First-principles data

Task: estimate the AM05 result for As_O in beta-BeO (sublattice concentration 1/16).
Answer: calculated widest DOS gap near the Fermi level E_F 3.325 eV and calculated occupied-unoccupied gap 0.368 eV
In the lab, undoped BeO (P63mc) shows a band gap of 10.59 eV (ground-state structure, not zinc-blende).

Q: What does r2SCAN+SOC give for a neutral Ar interstitial in SrYAgSe3 in C2/m (36-atom cell, from the pure elements) (remark: doubtful: it includes the strain energy of another functional's geometry)?
A: The formation enthalpy is 2.10 eV.

Task: estimate the DFT (PBEsol) result for La_Ba^{0} in Ba2LaFe3O9 in P-3m1, trigonal (45-atom host supercell, chemical potentials taken from the elemental phases).
Answer: formation enthalpy -2.52 eV

Q: What does DFT (PBEsol) give for Pb substituting for Ag (next to 4 Ag, 5 Al and 4 Cu) in Ag3CuAl3 in I4mm (1 in 15)?
A: The DOS within ~0.4 eV of E_F is 0.338 states/eV per atom.

Q: What does DFT (PBEsol) give for Zn substituting for Pt (4-fold site) in Sr2IrPt3Al4 in C222 (1 in 9)?
A: The energy of substitution is 2.07 eV.

Task: estimate the hybrid DFT (HSE06) result for Pb_V in Ca3VN3 in Cmcm, orthorhombic (sublattice concentration 1/4).
Answer: energy of substitution 5.44 eV

Q: What does DFT (r2SCAN) give for Hf3TiN in Pm-3m, cubic?
A: The B_0 is 156 GPa.

Task: estimate the HISS result for the (100) face of Na5InS4 in P21/m, monoclinic (13.4 Å slab).
Answer: calculated lowest direct bandgap 3.311 eV